Simulation summary

PbCdBr4 (space group No. 19); r2SCAN+rVV10; bulk modulus K: 23 GPa
NdThB2CN3 (space group No. 155); r2SCAN; bulk modulus K: 163 GPa
ordered Sn0.25Ge0.5Si0.25 (space group No. 33); r2SCAN; bulk modulus K: 68 GPa
Mg3Al2Ge3P8 (space group No. 81); r2SCAN; bulk modulus K: 76 GPa
Sr4MnRh4Cu (space group No. 10); r2SCAN; bulk modulus K: 28 GPa
Mn2CrSbO6 (space group P21); r2SCAN+U; bulk modulus K: 154 GPa
Ti3Te7 (space group No. 59); r2SCAN+D4; bulk modulus K: 26 GPa
CdAl2GeAs4 (space group I-4); r2SCAN+rVV10; bulk modulus K: 71 GPa
La6Pd3ZnSn2 (space group No. 38); r2SCAN; bulk modulus K: 56 GPa
ordered CoRhGa1.5Al0.5 (space group No. 224); r2SCAN; bulk modulus K: 188 GPa
OsAl2 (space group I4/mmm); r2SCAN+rVV10; bulk modulus K: 209 GPa
Ni6GaSi (space group No. 123); r2SCAN; bulk modulus K: 220 GPa
Sc6Ti20IrN27 (space group No. 225); r2SCAN; bulk modulus K: 275 GPa
BeTiN2 (space group No. 62); r2SCAN; bulk modulus K: 201 GPa
NiTe (space group Cmcm); r2SCAN; bulk modulus K: 73 GPa [experiment: NiTe (P63/mmc): bulk modulus 103 GPa]
HgSbTeF7 (space group No. 2); r2SCAN+rVV10; bulk modulus K: 16 GPa
Ba3Sc2HfO8 (space group P4/mmm); r2SCAN; bulk modulus K: 130 GPa
Ni8Al2Si (space group No. 65); r2SCAN; bulk modulus K: 211 GPa
BaBe2As2 (space group P-3m1); r2SCAN+rVV10; bulk modulus K: 66 GPa
KCu2ScAl2Si2O12 (space group No. 2); r2SCAN+U; bulk modulus K: 58 GPa
Ti7TaAu8 (space group P4mm); r2SCAN; bulk modulus K: 165 GPa
NaCl-type BaPo; r2SCAN+rVV10; bulk modulus K: 29 GPa
BaSr2As2 (space group P-3m1); r2SCAN; bulk modulus K: 32 GPa
Bi2CoIrSe2 (space group No. 4); r2SCAN+rVV10; bulk modulus K: 110 GPa